compound & symmetry & functional & remark & mixing energy relative to In$_4$GaAs$_2$Sb$_3$ and Al$_4$GaAs$_2$Sb$_3$ in the Cm structure [meV atom⁻¹] \\
\hline
Al$_2$As$_2$GaIn$_2$Sb$_3$ & Pm, No. 6 & revTPSS & doubtful: it includes the strain energy of another functional's geometry & 5.584 \\
Al3In5Ga2As4Sb6 & Pm & DFT-r2SCAN & - & 5.689 \\